Simulation summary

monoclinic ZrO2 (P21/c), C on O's site next to Ti on Zr's site, charge +1, spin 1/2, on the O site with 3 Zr at a mean 2.09 Å, about C1 symmetry, nucleus: Zr with 6 O at 2.04 to 2.28 Å and 1 C at 2.69 Å, 2.69 Å from the atom with the most spin | r2SCAN on HSE06 geometries (remark: hardly checked against measurements for such a metal; this charge is never the stable one; the isotropic part lacks core polarization; in a test radical the isotropic part was over 25% off the all-electron value) | axial hyperfine parameter b of ⁹¹Zr (defined by A∥ = a + 2b): -1.88 MHz
HfZrO₄ (hafnium zirconate) (Pc, no. 7), (Y_Zr–Hᵢ) defect complex, polar orthorhombic phase, Hf and Zr in alternate (001) planes, charge -1, spin 1/2, about C1 symmetry, nucleus: Zr with 7 O at 2.04 to 2.31 Å, 3.55 Å from the atom with the most spin | DD-PBE0 on HSE06 geometries (remark: hardly checked against measurements for such a metal; this charge is never the stable one; the orbital term is left out, and may be large; the isotropic part lacks core polarization) | axial hyperfine parameter b of ⁹¹Zr (defined by A∥ = a + 2b): -0.73 MHz
tetragonal ZrSiO₄ (zirconium(IV) silicate) (I4₁/amd, no. 141), (N_O–Y_Zr) defect complex, charge 0, spin 1, about Cs symmetry, nucleus: Zr with 7 O at 2.06 to 2.30 Å and 1 N at 2.26 Å, 2.26 Å from the atom with the most spin | DD-PBE0 on HSE06 geometries (remark: the isotropic part lacks core polarization) | axial hyperfine parameter b of ⁹¹Zr (defined by A∥ = a + 2b): 0.51 MHz
m-hafnium(IV) oxide, (W_Hf–Zr_Hf) defect complex, charge +1, spin 1/2, about C1 symmetry, nucleus: Zr with 7 O at 2.04 to 2.29 Å, part of the defect, 3.45 Å from the atom with the most spin | r2SCAN on HSE06 geometries (remark: hardly checked against measurements for such a metal; the isotropic part lacks core polarization; in a test radical the isotropic part was over 25% off the all-electron value) | axial hyperfine parameter b of ⁹¹Zr (defined by A∥ = a + 2b): -0.19 MHz